DFT results

[DFT-r2SCAN] LaRhAu2 (space group I4/mmm): mean Bader charge on lanthanum atoms = 1.48 e, mean Bader charge on rhodium atoms = -0.54 e, mean Bader charge on gold atoms = -0.47 e
[r²SCAN+rVV10] Ra2HgO2Br2 (space group C2/m): mean Bader charge on radium atoms = 1.61 e, mean Bader charge on mercury atoms = 0.82 e, mean Bader charge on oxygen atoms = -1.23 e, mean Bader charge on bromine atoms = -0.79 e
[r²SCAN+rVV10] BaAgSbSe3 (space group C2/c): mean Bader charge on silver atoms = 0.28 e, mean Bader charge on barium atoms = 1.47 e, mean Bader charge on antimony atoms = 0.88 e, mean Bader charge on selenium atoms = -0.88 e
[DFT-r2SCAN] RhGe (space group Pnma): mean Bader charge on rhodium atoms = -0.42 e, mean Bader charge on germanium atoms = 0.42 e
[r²SCAN+rVV10] C28H24CoN18 (space group P-1): mean Bader charge on cobalt atoms = 1.41 e, mean Bader charge on carbon atoms = 0.59 e, mean Bader charge on nitrogen atoms = -1.13 e, mean Bader charge on hydrogen atoms = 0.10 e
[DFT-r2SCAN] Hf3TiRu2 (space group P4/mmm): mean Bader charge on hafnium atoms = 1.06 e, mean Bader charge on titanium atoms = 0.22 e, mean Bader charge on ruthenium atoms = -1.70 e
[r²SCAN+rVV10] Sb4Se3S3 (space group Pmc21): mean Bader charge on antimony atoms = 1.14 e, mean Bader charge on selenium atoms = -0.68 e, mean Bader charge on sulfur atoms = -0.84 e
[DFT-r2SCAN] Mg5Au3 (space group I4/mcm): mean Bader charge on magnesium atoms = 1.55 e, mean Bader charge on gold atoms = -2.58 e
[DFT-r2SCAN] Pd5BiSb (space group P4/mmm): mean Bader charge on palladium atoms = -0.24 e, mean Bader charge on bismuth atoms = 0.57 e, mean Bader charge on antimony atoms = 0.63 e
[r²SCAN+rVV10] Cs6PbCl8 (space group R-3): mean Bader charge on cesium atoms = 0.86 e, mean Bader charge on lead atoms = 1.30 e, mean Bader charge on chlorine atoms = -0.80 e
[r²SCAN+rVV10] Zn3PBr2Cl (space group Pm): mean Bader charge on zinc atoms = 0.86 e, mean Bader charge on phosphorus atoms = -0.86 e, mean Bader charge on bromine atoms = -0.55 e, mean Bader charge on chlorine atoms = -0.61 e
[DFT-r2SCAN] EuPt4Ag (space group F-43m): mean Bader charge on europium atoms = 1.50 e, mean Bader charge on platinum atoms = -0.43 e, mean Bader charge on silver atoms = 0.23 e
[DFT-r2SCAN] Nb2Pd3Se8 (space group Pbam): mean Bader charge on palladium atoms = 0.11 e, mean Bader charge on niobium atoms = 1.69 e, mean Bader charge on selenium atoms = -0.47 e
[r²SCAN+rVV10] Rb3MgCd2Cl9 (space group P-3m1): mean Bader charge on rubidium atoms = 0.89 e, mean Bader charge on magnesium atoms = 1.74 e, mean Bader charge on cadmium atoms = 1.25 e, mean Bader charge on chlorine atoms = -0.77 e
[r²SCAN+rVV10] Cs3YTh2S6 (space group C2/m): mean Bader charge on cesium atoms = 0.73 e, mean Bader charge on yttrium atoms = 1.92 e, mean Bader charge on thorium atoms = 2.19 e, mean Bader charge on sulfur atoms = -1.41 e
[DFT-r2SCAN] SrBiO(AsO4) (space group P-1): mean Bader charge on strontium atoms = 1.68 e, mean Bader charge on bismuth atoms = 1.95 e, mean Bader charge on arsenic atoms = 2.79 e, mean Bader charge on oxygen atoms = -1.29 e
[r²SCAN+rVV10] C6H6BBrO2 (space group P-1): mean Bader charge on carbon atoms = -0.14 e, mean Bader charge on hydrogen atoms = 0.26 e, mean Bader charge on boron atoms = 2.31 e, mean Bader charge on oxygen atoms = -1.45 e, mean Bader charge on bromine atoms = -0.12 e
[DFT-r2SCAN] LaIrZn2Al (space group Imm2): mean Bader charge on lanthanum atoms = 1.56 e, mean Bader charge on iridium atoms = -2.22 e, mean Bader charge on zinc atoms = -0.33 e, mean Bader charge on aluminum atoms = 1.32 e
[DFT-r2SCAN] CuInZrS3 (space group P21/m): mean Bader charge on copper atoms = 0.44 e, mean Bader charge on indium atoms = 0.77 e, mean Bader charge on zirconium atoms = 2.13 e, mean Bader charge on sulfur atoms = -1.11 e
[DFT-r2SCAN] Co2Pd (space group Pnma): mean Bader charge on cobalt atoms = 0.24 e, mean Bader charge on palladium atoms = -0.48 e
[DFT-r2SCAN] Cs3LaF7 (space group Cm): mean Bader charge on cesium atoms = 0.92 e, mean Bader charge on lanthanum atoms = 2.33 e, mean Bader charge on fluorine atoms = -0.73 e
[DFT-r2SCAN] YAg2Zn3 (space group P6/mmm): mean Bader charge on yttrium atoms = 1.71 e, mean Bader charge on silver atoms = -0.67 e, mean Bader charge on zinc atoms = -0.12 e
[r²SCAN+rVV10] Ra2H2Po (space group I4/mmm): mean Bader charge on radium atoms = 1.42 e, mean Bader charge on hydrogen atoms = -0.74 e, mean Bader charge on polonium atoms = -1.37 e
[DFT-r2SCAN] Cr2Ir (space group Fd-3m): mean Bader charge on chromium atoms = 0.51 e, mean Bader charge on iridium atoms = -1.02 e